Relaxed structures from a DFT study of a Si dangling bond (backed by two Si and one O) near the interface of Al2O3 on Si(001)

They can include metastable forms and reference structures, such as a clean host or a free molecule. Learned potentials proposed many of the starting structures, and made any amorphous part.

A reaction's end (Al54H4O93Si104), relaxed in HSE06:
255
Lattice="10.8885 0 0 0 10.8885 0 0.0498 0.3116 31.9149" pbc="T T T"
O 1.411 4.203 0.097
O 4.01 7.069 0.136
Si 5.093 5.908 0.546
Si 5.992 10.422 0.507
Si 8.366 2.575 0.551
Si 0.22 5.282 0.554
Si 10.695 0.461 0.689
Si 2.534 3.164 0.743
Si 3.024 8.229 0.746
Si 7.718 8.756 0.668
Si 6.861 1.328 1.847
Si 1.368 6.94 1.84
Si 9.541 4.159 1.895
Si 6.783 6.965 1.863
Si 9.489 9.698 1.885
Si 1.407 1.541 2.012
Si 4.097 4.323 1.996
Si 4.297 9.667 2.013
Si 5.505 2.821 3.166
Si 8.182 5.58 3.183
Si 0.015 8.305 3.188
Si 2.827 0.136 3.259
Si 2.7 5.639 3.333
Si 8.199 0.127 3.357
Si 10.869 2.853 3.353
Si 5.524 8.26 3.392
Si 4.144 1.522 4.616
Si 6.84 4.2 4.562
Si 9.54 6.946 4.579
Si 1.401 9.655 4.57
Si 9.547 1.488 4.706
Si 1.37 4.234 4.668
Si 4.092 6.945 4.693
Si 6.871 9.63 4.72
Si 0.058 0.109 5.981
Si 5.477 0.141 6.005
Si 2.758 2.856 5.986
Si 8.174 2.875 5.999
Si 5.479 5.544 5.965
Si 10.893 5.6 5.99
Si 2.729 8.319 5.998
Si 8.228 8.267 6.033
Si 4.125 4.208 7.339
Si 1.401 1.477 7.352
Si 6.835 1.501 7.371
Si 9.544 4.227 7.357
Si 1.383 6.949 7.358
Si 6.831 6.901 7.358
Si 9.596 9.648 7.357
Si 4.095 9.665 7.356
Si 2.742 0.117 8.731
Si 8.223 0.124 8.7
Si 0.017 2.838 8.699
Si 5.466 2.863 8.715
Si 2.767 5.572 8.687
Si 8.193 5.564 8.736
Si 0.041 8.302 8.731
Si 5.458 8.284 8.7
Si 1.396 4.209 10.029
Si 6.848 9.646 10.039
Si 4.112 1.489 10.053
Si 9.558 1.478 10.103
Si 6.838 4.195 10.094
Si 4.113 6.915 10.087
Si 9.555 6.954 10.072
Si 1.381 9.647 10.115
Si 5.519 0.155 11.377
Si 2.729 2.829 11.388
Si 0.043 5.577 11.378
Si 8.178 8.293 11.437
Si 8.17 2.819 11.47
Si 5.517 5.583 11.454
Si 2.735 8.26 11.451
Si 10.898 10.996 11.493
Si 4.139 4.153 12.704
Si 9.554 4.249 12.721
Si 4.18 9.655 12.67
Si 1.392 1.498 12.808
Si 1.347 6.895 12.822
Si 6.824 1.444 12.879
Si 6.889 6.932 12.862
Si 9.474 9.651 12.855
Si 2.816 5.493 14.038
Si 2.847 10.969 14.031
Si 10.838 2.893 14.087
Si 5.501 8.369 14.107
Si 5.439 2.85 14.174
Si 8.262 5.528 14.215
Si 10.779 8.222 14.179
Si 8.14 10.981 14.335
Si 4.196 6.895 15.298
Si 1.385 9.636 15.269
Si 1.44 4.149 15.384
Si 4.103 1.433 15.539
Si 6.813 4.218 15.521
Si 9.497 1.621 15.579
Si 9.515 6.87 15.75
Si 6.733 9.583 15.754
Si 0.493 0.555 16.413
Si 2.634 8.125 16.502
Si 2.177 2.233 16.571
Si 5.51 5.666 16.779
Si 0.506 5.771 16.765
Si 7.912 2.744 17.036
Si 5.6 0.394 17.07
O 1.55 7.007 17.12
Si 7.852 7.984 17.159
O 6.97 1.355 17.476
O 6.674 6.852 17.66
O 3.427 8.893 17.671
H 0.29 0.2 17.863
O 2.219 2.264 18.238
O 0.427 5.008 18.222
H 4.136 6.415 18.369
O 8.15 3.353 18.491
O 8.426 8.711 18.486
O 5.229 0.372 18.711
O 4.428 6.938 19.142
Al 1.129 3.552 19.238
Al 1.661 0.75 19.3
Al 3.311 8.437 19.349
Al 7.033 0.925 19.372
O 1.677 9.875 19.417
O 2.529 4.621 19.544
Al 6.093 6.212 19.471
O 8.781 0.609 19.6
O 0.388 1.969 19.691
O 5.564 4.582 19.822
O 7.799 5.693 19.834
Al 1.057 5.99 19.752
Al 8.624 9.666 19.973
Al 7.41 3.864 20.13
O 10.551 7.136 20.127
O 2.039 7.443 20.062
O 6.559 2.244 20.372
Al 0.756 8.69 20.437
O 6.891 10.197 20.36
Al 4.532 11.031 20.39
O 2.965 0.962 20.499
Al 3.965 4.415 20.487
O 4.437 9.272 20.472
Al 9.821 1.639 20.613
O 0.334 4.575 20.589
Al 8.959 6.661 20.698
O 10.168 9.645 20.814
O 9.024 3.156 21.135
Al 6.088 8.759 21.112
O 5.803 6.996 21.201
O 8.061 8.181 21.181
O 4.157 3.025 21.578
O 3.412 5.486 21.902
O 5.189 0.683 21.971
Al 2.897 1.842 22.043
O 10.579 0.951 22.052
Al 5.839 2.489 22.077
O 6.929 4.071 22.074
Al 10.378 4.464 22.099
O 1.347 9.191 22.149
O 9.019 5.695 22.222
O 1.607 3.049 22.387
Al 4.646 6.577 22.468
Al 10.651 10.069 22.542
O 6.224 9.158 22.844
O 7.339 1.678 22.947
Al 8.345 3.087 22.924
Al 2.179 4.644 22.879
O 0.707 5.602 22.998
Al 8.255 8.465 22.966
Al 6.664 10.944 22.978
Al 7.324 5.497 23.173
O 3.983 8.004 23.206
O 10.017 8.3 23.219
O 2.201 0.828 23.302
O 8.375 10.246 23.268
Al 0.487 1.866 23.444
O 10.089 3.198 23.39
Al 2.42 8.765 23.427
O 5.513 5.635 23.695
O 5.272 2.792 23.942
Al 0.053 6.976 23.948
O 7.637 7.128 23.943
O 7.986 4.299 24.348
Al 4.964 9.183 24.312
O 10.788 10.81 24.26
O 2.99 4.237 24.383
O 5.705 10.855 24.544
Al 4.756 4.327 24.579
O 1.494 7.806 24.584
O 3.184 9.717 24.778
Al 9.172 10.499 24.851
Al 2.123 0.459 25.07
Al 5.081 1.487 25.076
O 1.07 2.104 25.226
O 10.283 6.132 25.35
O 3.445 1.601 25.641
Al 8.907 5.042 25.623
Al 7.402 7.681 25.656
O 5.713 8.278 25.651
O 8.551 9.05 25.662
Al 2.363 3.188 25.784
O 8.552 0.604 26.189
Al 2.038 8.478 26.185
O 4.553 4.427 26.385
O 7.749 6.098 26.438
O 5.901 2.063 26.541
O 1.448 10.258 26.455
O 1.876 4.905 26.589
O 9.904 4.219 26.832
O 3.493 7.464 26.764
Al 0.308 5.772 26.918
Al 3.435 5.731 27.025
Al 7.361 1.389 27.18
O 0.82 7.546 27.159
Al 8.235 9.781 27.332
Al 5.208 8.132 27.431
Al 4.77 2.924 27.646
O 7.28 8.299 27.643
O 2.829 2.918 27.676
Al 0.438 10.863 27.786
O 9.941 9.742 27.913
Al 9.693 2.983 28.02
O 7.982 2.657 28.184
Al 7.646 6.605 28.169
O 7.064 10.902 28.209
O 5.7 6.578 28.278
O 10.638 1.527 28.351
Al 10.655 8.163 28.449
O 4.715 9.447 28.388
O 9.461 6.909 28.527
O 0.541 5.268 28.676
O 4.487 1.394 28.763
Al 1.942 4.233 28.754
O 3.363 5.303 28.797
Al 2.76 1.589 28.917
O 5.64 3.824 28.925
O 1.851 10.993 28.945
Al 5.477 10.778 29.13
O 7.999 5.241 29.289
Al 5.026 5.432 29.414
Al 7.31 3.661 29.534
Al 9.85 5.431 29.623
O 9.941 3.535 29.69
O 1.689 2.755 29.813
O 0.576 8.687 29.82
Al 10.914 2.115 30.181
Al 1.445 9.992 30.384
O 5.709 10.919 30.851
O 5.518 5.562 31.04
O 0.456 0.49 31.05
O 7.548 3.174 31.153
O 10.319 6.026 31.177
H 8.185 8.682 31.202
O 2.609 9.587 31.531
H 3.36 2.822 31.569
O 9.792 1.997 31.889
